orthorhombic Al4PAs3 [Amm2], pressurized to 4 GPa
functional: GFN1-xTB (tight binding)
volume per atom: 20.5 Å³ per atom